Compound, Space group, Functional, Remark, Result
Ti3Cr2C2N3, R3m, MACE-MPA-0 (machine-learned potential), without LO-TO splitting, highest-frequency Γ mode without LO–TO splitting 647 cm^-1
W₂MoHfO₁₀, "Cm, monoclinic", hybrid DFT (HSE06), -, magnetic moment per atom 0.13 Bohr magnetons per atom